DFT results

Calculations on Ca-doped polar orthorhombic (Pca2_1) Hf<sub>0.5</sub>Zr<sub>0.5</sub>O<sub>2</sub> with Ca on 3.12% of cation sites, compensating vacancies on 1.56% and uncompensated vacancies on 1.56% of the O sites (stress-free, one quasi-random Zr16Hf15CaO62 cell, uniform polarization reversal through the tetragonal structure) with PBEsol (remark: not checked against measurements) yield a polarization switching barrier of 49.1 meV per formula unit, an end-point energy difference of the switching path (final minus initial) at fixed dopant arrangement of 19.9 meV per formula unit and a half of the polarisation reversal 2P_s along the c-axis of 49.6 μC/cm².
Calculations on interstitial H (H<sub>i</sub>) diffusion in W (No. 223) with RPBE on rescaled r²SCAN geometries (remark: the same calculation in r2SCAN missed its lab check on activation energies) yield a migration barrier for 3D diffusion without ZPE correction of 0.27 eV and a migration energy E<sub>m</sub> for three-dimensional diffusion including r2SCAN ZPE of 0.25 eV.
Calculations on an O atom (bonded to 2 In, 1 Ga and 1 Zn; 3.43 Å from the defect) at interstitial H (charge -1; as H on metal; nearest metals Ga at 1.7 Å, Zn at 1.7 Å, In at 3.0 Å, Ga at 3.0 Å and In at 3.2 Å) in amorphous indium gallium zinc oxide with an atomic ratio of In:Ga:Zn = 2:2:1 with LAK on r²SCAN geometries (remark: such values missed their lab check; a learned potential made the glass; usually not the lowest form at this charge; includes a lasting rearrangement of the glass) yield a ¹⁷O quadrupolar coupling constant C_Q of 1.65 MHz.
Calculations on the reaction SiH3Me → SiCH5* + H* (SiH3Me = methylsilane) on dried amorphous SiO2, with strained, exposed Si and 1.4 free OH per nm² (1.45 nm² cell, gas at 10 Pa) with transition-state theory on rev-vdW-DF2//r²SCAN+rVV10 (remark: this method missed its lab check on sticking probabilities; one patch of a glass that a learned potential made; the slab has a lower form; with estimated vibrations) yield a log k (base 10, k in s⁻¹) for the surface reaction from the adsorbed state at 250 °C of 7.5.
Calculations on substitutional S on the Ge site in ordered Ge<sub>0.25</sub>Si<sub>0.75</sub> (No. 115) (an ordered alloy) with DD-RSH-CAM (remark: a less sure level; a charge may not be stable; this method missed its lab check) yield an E(2+/+) - E<sub>VBM</sub> of 0.34 eV and an E<sub>CBM</sub> - E(2+/+) of 0.55 eV.
With LAK on r²SCAN geometries, we obtain for an In atom (neighbours O at 2.11, 2.12, 2.12, 2.20, 2.26 and 2.34 Å; nearest metal In at 3.16 Å; 4.02 Å from the defect) at an O vacancy holding two H (charge +1; as one H on metal and a hydroxyl; the missing O was bonded to 1 In and 2 Ga; nearest metals Ga at 2.0 Å, Ga at 2.2 Å, In at 2.3 Å, Zn at 2.9 Å and Zn at 3.0 Å) in amorphous InGaZnO<sub>4</sub> (remark: not checked against measurements; a learned potential made the glass; it may ionize in a larger cell; the isotropic part lacks core polarization; this form is never the stable one in HSE06) a ¹¹⁵In hyperfine tensor average (A<sub>xx</sub> + A<sub>yy</sub> + A<sub>zz</sub>)/3 of 133 MHz, a principal hyperfine parameter A<sub>ii</sub> of ¹¹⁵In (smallest in magnitude) of 131 MHz, a ¹¹⁵In A-tensor principal value (middle by absolute value) of 132 MHz and a principal hyperfine parameter A<sub>ii</sub> of ¹¹⁵In (largest in magnitude) of 137 MHz.
With HSE06-D3(BJ)//r²SCAN+rVV10, we obtain for the reaction [C2F3O2]* + HfCp(NMe2)3 → NMe2* + [C2F3O2]Hf(C5H5)(NMe2)2* (HfCp(NMe2)3 = (cyclopentadienyl)tris(dimethylamido)hafnium) at a full inhibitor layer of CF3COOH (bound by CF3COOH + OH* → C2O2F3* + H2O; 4.2 per nm²) on a-HfO<sub>2</sub> slab with 6.7 surface OH per nm² (1.19 nm² cell) (remark: not checked against measurements; one patch of a glass that a learned potential made) a reaction energy before product desorption, relative to the separated reactants of -0.06 eV.
With HSE06, we obtain for a defect pair of a Si monovacancy and interstitial F in 4H-SiC (No. 186) (4H polytype, charge -2, spin 1/2, on the quasi-cubic site of Si, about Cs symmetry, nucleus: C with 3 Si at 1.77 Å, 3.55 Å from the atom with the most spin, mean of 2 alike) a ¹³C Fermi contact term a of 9.01 MHz, a ¹³C anisotropic hyperfine parameter b (A∥ = a + 2b) of 5.24 MHz, a site spin magnetisation (Voronoi-cell integration) of 0.052 electrons, a s-orbital spin population in the atom's PAW sphere of 0.002 electrons and a p-projected spin magnetization within the atom's PAW sphere of 0.028 electrons.